{"compound": "argutite (GeO₂)", "system": "+1.5% biaxial strain parallel to (110)", "lab value": "unstrained GeO2 (rutile, P42/mnm): highest zone-centre phonon = 870 cm⁻¹ (B2g Raman)", "method": "GGA-PBE", "remark": "without LO-TO splitting", "highest phonon wavenumber at q = 0 (without LO–TO splitting) [cm⁻¹]": 762}